Simulation summary

At the LAK on r2SCAN geometries level, a Ga atom (bonded to 4 O at 1.81 to 1.90 Å) (the lower in coupling of 2 such) in low-density amorphous InGaZnO4 (5.24 g/cm³) (quenched, defect-free, sample ID 4) (remark: such values missed their lab check; a learned potential made the glass) shows a ⁷¹Ga NMR quadrupolar coupling parameter C_Q of 18.1 MHz.